{"compound": "Cl diffusion in bulk Ir", "method": "r2SCAN+rVV10", "remark": "the same calculation in r2SCAN missed its lab check", "migration energy of the Cl–vacancy pair on Ir sites [eV]": 3.30}